Calculated properties

crystal & space group & theory & density [g/cm³] & energy above competing phases [meV/atom] & cohesive energy [eV/atom] & experiment \\
\hline
Rb2CO3 & P63/mmc & DFT-r2SCAN & 3.46 & 13 & 4.81 & Rb2CO3 (P21/c): density 3.545 g/cm³ \\